DFT results

rev-vdW-DF2 gives an ordered monolayer of the carboxylic acid C5H10O2 (R-COOH → RCOO* + ½ H2, R = butyl) on bare RuAl(110) surface (remark: not checked against measurements; r2SCAN+rVV10's magnetism here may be an artefact; a small difference, which magnifies errors) a ΔE_rxn per additional molecule for a coverage change from 3.19 to 3.99 nm⁻² (exothermic if negative) of -1.3 eV and a ΔE_rxn per additional molecule for a coverage change from 3.99 to 5.32 nm⁻² (exothermic if negative) of -1.6 eV.
optB88-vdW on rev-vdW-DF2 geometries predicts that an ordered monolayer of the phosphonic acid C12H27O3P (R-PO(OH)2 → RPO3H* + ½ H2, R = dodecyl) on unmodified platinum (111) (remark: not checked against measurements; a small difference, which magnifies errors) has a ΔE_rxn per additional molecule for a coverage change from 3.75 to 4.28 nm⁻² (exothermic if negative) of -1.6 eV.
r²SCAN+rVV10 on rev-vdW-DF2 geometries predicts that an ordered monolayer of the phosphonic acid C11H25O3P (R-PO(OH)2 → RPO3H* + H*, R = undecyl, H* on a surface anion) on bare rutile SnO2(110) (remark: not checked against measurements; sensitive to the slab's thickness; a small difference, which magnifies errors; at one density or more, not every molecule is bonded to the surface; at one density or more, a proton has passed between the heads, so the equation gives their average form) has a ΔE_rxn per additional molecule for a coverage change from 3.11 to 4.66 nm⁻² (exothermic if negative) of -2.1 eV.
r²SCAN+rVV10 on rev-vdW-DF2 geometries predicts that an ordered monolayer of the alkyne C12H5F17 (R-C≡CH → RCC* + ½ H2, R = 1H,1H,2H,2H-perfluorodecyl) on unmodified tantalum (110) (remark: not checked against measurements; a small difference, which magnifies errors) has a ΔE_rxn per additional molecule for a coverage change from 2.61 to 3.26 nm⁻² (exothermic if negative) of -5.4 eV and a ΔE_rxn per additional molecule for a coverage change from 3.26 to 3.72 nm⁻² (exothermic if negative) of -5.0 eV.
rev-vdW-DF2 predicts that an ordered monolayer of the thiol C11H25NS (R-SH → RS* + ½ H2, R = 11-aminoundecyl) on unmodified iridium (111) (remark: not checked against measurements; a thicker slab probably binds a little more strongly; a small difference, which magnifies errors) has a ΔE_rxn per additional molecule for a coverage change from 3.93 to 4.49 nm⁻² (exothermic if negative) of -2.5 eV and a ΔE_rxn per additional molecule for a coverage change from 4.49 to 5.24 nm⁻² (exothermic if negative) of -1.4 eV.
rev-vdW-DF2 gives an ordered monolayer of the alcohol C18H38O (R-OH → RO* + ½ H2, R = octadecyl) on bare Au(111) (remark: not checked against measurements; without the herringbone reconstruction; a small difference, which magnifies errors) a ΔE_rxn per additional molecule for a coverage change from 3.92 to 4.58 nm⁻² (exothermic if negative) of -0.8 eV and a ΔE_rxn per additional molecule for a coverage change from 4.58 to 5.49 nm⁻² (exothermic if negative) of -0.6 eV.
r²SCAN+rVV10 on rev-vdW-DF2 geometries gives an ordered monolayer of the amine C8H19N (R-NH2 → RNH2*, R = octyl) on clean α-Al2O3(1-102) surface (remark: not checked against measurements; a small difference, which magnifies errors) a ΔE_rxn per additional molecule for a coverage change from 2.74 to 4.11 nm⁻² (exothermic if negative) of -2.7 eV.
rev-vdW-DF2 gives an ordered monolayer of the thiol C11H22S (R-SH → RS* + H*, R = undec-10-enyl, H* on a surface anion) on bare rutile TiO2(110) (remark: not checked against measurements; sensitive to the slab's thickness; a small difference, which magnifies errors; at one density or more, not every molecule is bonded to the surface; at one density or more, protons moved, so the layer isn't quite the equation's product) a ΔE_rxn per additional molecule for a coverage change from 3.49 to 5.23 nm⁻² (exothermic if negative) of -0.9 eV.
optB88-vdW on rev-vdW-DF2 geometries predicts that an ordered monolayer of the thiol C8H18S (R-SH → RS* + ½ H2, R = octyl) on unmodified ruthenium (10-10) (remark: not checked against measurements; a small difference, which magnifies errors) has a ΔE_rxn per additional molecule for a coverage change from 3.49 to 4.36 nm⁻² (exothermic if negative) of -3.3 eV.
optB88-vdW on rev-vdW-DF2 geometries predicts that an ordered monolayer of the amine C10H6F17N (R-NH2 → RNH2*, R = 1H,1H,2H,2H-perfluorodecyl) on unmodified rhodium (111) (remark: not checked against measurements; a small difference, which magnifies errors) has a ΔE_rxn per additional molecule for a coverage change from 2.30 to 2.68 nm⁻² (exothermic if negative) of -2.6 eV and a ΔE_rxn per additional molecule for a coverage change from 2.68 to 3.22 nm⁻² (exothermic if negative) of -1.9 eV.
r²SCAN+rVV10 on rev-vdW-DF2 geometries predicts that an ordered monolayer of the thiol C18H38S (R-SH → RS* + ½ H2, R = octadecyl) on unmodified aluminum (111) (remark: not checked against measurements; a thicker slab binds a little more weakly; a small difference, which magnifies errors) has a ΔE_rxn per additional molecule for a coverage change from 3.63 to 4.15 nm⁻² (exothermic if negative) of -1.8 eV and a ΔE_rxn per additional molecule for a coverage change from 4.15 to 4.84 nm⁻² (exothermic if negative) of -2.4 eV.
optB88-vdW on rev-vdW-DF2 geometries gives an ordered monolayer of the phosphonic acid C11H26NO3P (R-PO(OH)2 → RPO3H* + ½ H2, R = 11-aminoundecyl) on unmodified silver (111) (remark: not checked against measurements; a small difference, which magnifies errors) a ΔE_rxn per additional molecule for a coverage change from 3.47 to 3.97 nm⁻² (exothermic if negative) of -3.1 eV and a ΔE_rxn per additional molecule for a coverage change from 3.97 to 4.63 nm⁻² (exothermic if negative) of -2.3 eV.
BEEF-vdW on rev-vdW-DF2 geometries gives an ordered monolayer of the thiol C4H10S (R-SH → RS* + H*, R = butyl, H* on a surface anion) on bare monoclinic ZrO2(-111) (remark: not checked against measurements; a small difference, which magnifies errors; at one density or more, protons moved, so the layer isn't quite the equation's product) a ΔE_rxn per additional molecule for a coverage change from 2.25 to 4.51 nm⁻² (exothermic if negative) of -0.7 eV.
r²SCAN+rVV10 on rev-vdW-DF2 geometries predicts that an ordered monolayer of the phosphonic acid C2H7O3P (R-PO(OH)2 → RPO3H* + ½ H2, R = ethyl) on bare Cu(100) (remark: not checked against measurements; a small difference, which magnifies errors; at one density or more, a proton has passed between the heads, so the equation gives their average form) has a ΔE_rxn per additional molecule for a coverage change from 4.51 to 5.26 nm⁻² (exothermic if negative) of -1.8 eV.
BEEF-vdW on rev-vdW-DF2 geometries predicts that an ordered monolayer of the amine C6H7N (R-NH2 → RNH2*, R = phenyl) on unmodified nickel (111) (remark: not checked against measurements; a small difference, which magnifies errors) has a ΔE_rxn per additional molecule for a coverage change from 3.21 to 3.85 nm⁻² (exothermic if negative) of -0.2 eV and a ΔE_rxn per additional molecule for a coverage change from 3.85 to 4.81 nm⁻² (exothermic if negative) of 1.0 eV.
r²SCAN+rVV10 on rev-vdW-DF2 geometries predicts that an ordered monolayer of the carboxylic acid C7H6O2 (R-COOH → RCOO* + H*, R = phenyl, H* on a surface anion) on bare RuO2(110) surface (remark: not checked against measurements; r2SCAN+rVV10's magnetism here may be an artefact; a small difference, which magnifies errors; at one density or more, without spin, though the layer may be magnetic) has a ΔE_rxn per additional molecule for a coverage change from 2.55 to 3.40 nm⁻² (exothermic if negative) of -1.7 eV.
rev-vdW-DF2 gives an ordered monolayer of the amine C18H39N (R-NH2 → RNH2*, R = octadecyl) on bare tetragonal SrTiO3(001), TiO2-ended (remark: not checked against measurements; a small difference, which magnifies errors) a ΔE_rxn per additional molecule for a coverage change from 3.30 to 4.95 nm⁻² (exothermic if negative) of -2.2 eV.
rev-vdW-DF2 predicts that an ordered monolayer of the carboxylic acid C7HF5O2 (R-COOH → RCOO* + H*, R = pentafluorophenyl, H* on a surface anion) on bare AlN(10-10) (remark: not checked against measurements; a small difference, which magnifies errors) has a ΔE_rxn per additional molecule for a coverage change from 2.59 to 3.24 nm⁻² (exothermic if negative) of -5.3 eV and a ΔE_rxn per additional molecule for a coverage change from 3.24 to 4.32 nm⁻² (exothermic if negative) of -2.7 eV.
optB88-vdW on rev-vdW-DF2 geometries gives an ordered monolayer of the thiol C6H6S (R-SH → RS* + ½ H2, R = phenyl) on bare NiAl(110) (remark: not checked against measurements; a small difference, which magnifies errors) a ΔE_rxn per additional molecule for a coverage change from 3.46 to 4.33 nm⁻² (exothermic if negative) of -1.4 eV.